DFT results

[PBEsol] tetragonal Cu2ZnZrSe4 (space group No. 121), sheared by +3% between the [001] and [100] axes: elastic strain energy = 0.657 meV atom⁻¹, shear component of the stress tensor = 0.323 GPa
[PBEsol] orthorhombic lanthanum scandate, (001) in-plane biaxial strain of +0.8%: elastic strain energy = 1.358 meV atom⁻¹, average in-plane normal stress (+ tensile, − compressive) = 2.061 GPa
[PBEsol] tetragonal SiS2 (space group I-42d), -0.8% biaxial strain in the (001) plane: elastic strain energy = 0.249 meV atom⁻¹, average in-plane normal stress (+ tensile, − compressive) = -0.174 GPa
[rVV10] trigonal ordered GaSe0.5S0.5 (space group No. 156), uniaxially strained by +1.5% along [1-100], zero transverse strain: elastic strain energy = 1.556 meV atom⁻¹, applied uniaxial stress (σ > 0 for tension) = 1.370 GPa
[r2SCAN] CuSi2P3 (space group Imm2), -1% biaxial strain in the (100) plane: elastic strain energy = 2.621 meV atom⁻¹, average in-plane normal stress (+ tensile, − compressive) = -2.256 GPa
[Stillinger-Weber (force field)] tetragonal ordered Hg0.8Zn0.2S (space group No. 119), +1% uniaxial deformation along [100]: elastic strain energy = 0.558 meV atom⁻¹, applied uniaxial stress (σ > 0 for tension) = 0.736 GPa
[PBEsol] monoclinic ordered AgAlSe1.5Te0.5 (space group No. 5), -3% (001) biaxial strain, out-of-plane dimension fixed: elastic strain energy = 18.42 meV atom⁻¹, average in-plane normal stress (+ tensile, − compressive) = -3.884 GPa
[SevenNet-0 (machine-learned potential)] cubic niobium (Nb) (space group No. 229), (001) in-plane biaxial strain of -1%: elastic strain energy = 1.600 meV atom⁻¹, average in-plane normal stress (+ tensile, − compressive) = -1.414 GPa